Calculated properties

We ran r2SCAN+SOC on Sn2InAu4 (Pbam, no. 55) and found that its density of states within about 0.4 eV of the Fermi level is 0.338 states/eV per atom. When Pd3Ge (I4/mcm) is calculated with HSEsol, the density of states within about 0.4 eV of the Fermi level is 0.188 states/eV per atom. We ran r2SCAN-L on an In dopant on a Sn site in SnHgCu2Se2Te2 (C2, no. 5) (In doping level: 25%) and found that its density of states within about 0.4 eV of the Fermi level is 0.319 states/eV per atom. When B substituting for C (next to 3 Hf and 3 Nb) in HfTaNb2C4 (R3m) (1 in 16) is calculated with HSEsol, the density of states within about 0.4 eV of the Fermi level is 0.256 states/eV per atom. When Mn3NbTaTi (I4/mmm, no. 139) is calculated with r2SCAN meta-GGA, the density of states within about 0.4 eV of the Fermi level is 0.554 states/eV per atom, the spin polarisation near the Fermi level is -33.37 % and the largest spin moment on one atom is 0.422 μB. When a neutral C interstitial in HfTi2Si2 (P4/mbm) (30-atom cell) is calculated with HISS, the density of states within about 0.4 eV of the Fermi level is 0.428 states/eV per atom. When TaZrSeTe3 (P3m1, no. 156) is calculated with r2SCAN+D3(BJ)-ATM, the density of states within about 0.4 eV of the Fermi level is 0.406 states/eV per atom. When a neutral Zn-on-In antisite (2-fold site) in Rh2ZnIn5 (P42/m) (32-atom cell) is calculated with vdW-DF2, the density of states within about 0.4 eV of the Fermi level is 0.337 states/eV per atom. We ran optB88-vdW on a Pd dopant on an Au site (6-fold site) in SnAu9Ca2 (C2/m, no. 12) (1 of 27 replaced) and found that its density of states within about 0.4 eV of the Fermi level is 0.354 states/eV per atom. We ran optB88-vdW on RuWTa2 (Fm-3m, no. 225) (remark: doubtful) and found that its density of states within about 0.4 eV of the Fermi level is 0.491 states/eV per atom. We ran DFT (PBEsol) on Sc4CBiPb (Cmcm, no. 63) (remark: doubtful: it relaxed to a cell whose proportions differ from the given one's by over 8%) and found that its density of states within about 0.4 eV of the Fermi level is 0.604 states/eV per atom and its energy of mixing from Sc4CPb2 and Sc4CBi2 in the I4/mmm structure is -7.778 meV/atom. When A15 PtNb3 is calculated with mBEEF, the density of states within about 0.4 eV of the Fermi level is 1.077 states/eV per atom. We ran r2SCAN meta-GGA on Re substituting for Mn in WMn4Al (F-43m) (1 in 16) and found that its density of states within about 0.4 eV of the Fermi level is 0.725 states/eV per atom, its spin polarisation near the Fermi level is 41.65 % and its largest spin moment on one atom is 1.674 μB. We ran r2SCAN+SOC on a vanadium dopant on a W site in AgW3 (Pm-3m, no. 221) (1 of 24 replaced) and found that its density of states within about 0.4 eV of the Fermi level is 0.614 states/eV per atom. When MoFe4Pt (F-43m) is calculated with DFT (PBEsol) (remark: doubtful), the density of states within about 0.4 eV of the Fermi level is 0.781 states/eV per atom, the spin polarisation near the Fermi level is -2.88 % and the largest spin moment on one atom is 1.695 μB. When Pt3Ru5 (Cmm2, no. 35) is calculated with r2SCAN+SOC, the density of states within about 0.4 eV of the Fermi level is 1.154 states/eV per atom.